{"formula": "monoclinic KNaCuAs", "sg": "P2₁/m, #11", "case": "Cd atom occupying a Cu lattice site, substitution level 1/8", "xc": "BEEF-vdW", "computed widest gap near the Fermi level [eV]": 0.883, "computed gap between filled and empty levels [eV]": 0.000}